single P-for-Ru substitution 2.1 Å under the mixed Al–Ru termination of RuAl(110) | rev-vdW-DF2 | vertical offset of P above the highest atoms of the clean substrate: -1.56 angstrom | off-centre displacement of the phosphorus atom: 0.74 angstrom | P–Ru nearest-neighbour distance: 2.30 angstrom | P–Al nearest-neighbour distance: 2.56 angstrom | AIM atomic charge q_P: -0.63 e | largest atomic displacement in the host lattice: 0.71 angstrom
substitutional P at a lattice site 3.9 Å below the stepped Ru(10-15) surface | rev-vdW-DF2 | vertical offset of P above the highest atoms of the clean substrate: -3.89 angstrom | off-centre displacement of the phosphorus atom: 0.04 angstrom | P–Ru nearest-neighbour distance: 2.59 angstrom | AIM atomic charge q_P: -0.26 e | largest atomic displacement in the host lattice: 0.07 angstrom
substitutional P at the Ni site 1.7 Å below the Ni/Si-terminated NiSi(111) surface, indexed with b < a < c, P off-site after relaxation | rev-vdW-DF2 (remark: a host atom moved far off its site; metastable, as the impurity lies over 1 eV lower away from the site) | vertical offset of P above the highest atoms of the clean substrate: -0.24 angstrom | off-centre displacement of the phosphorus atom: 1.68 angstrom | P–Ni nearest-neighbour distance: 2.24 angstrom | P–Si nearest-neighbour distance: 2.27 angstrom | AIM atomic charge q_P: -0.75 e | largest atomic displacement in the host lattice: 1.38 angstrom
substitutional P at the Ta site 3.3 Å below the Si-terminated TaSi2(10-12) surface, P displaced from the lattice site after relaxation | rev-vdW-DF2 (remark: metastable, as a structure with a displaced host atom lies lower) | vertical offset of P above the highest atoms of the clean substrate: -3.18 angstrom | off-centre displacement of the phosphorus atom: 0.92 angstrom | P–Si nearest-neighbour distance: 2.33 angstrom | P–Ta nearest-neighbour distance: 2.67 angstrom | AIM atomic charge q_P: -1.15 e | largest atomic displacement in the host lattice: 0.48 angstrom